Calculated properties

Calculations on cobalt disilicide (Fm-3m, No. 225) (fluorite-type structure, in uniaxial strain normal to (111), lateral lattice held) with r²SCAN yield a true tensile stress at 12% strain of 20.9 GPa, a true tensile stress at 15% strain of 24.9 GPa, a true tensile stress at 18% strain of 29.0 GPa, a true tensile stress at 21% strain of 32.4 GPa and a true tensile stress at 24% strain of 35.1 GPa.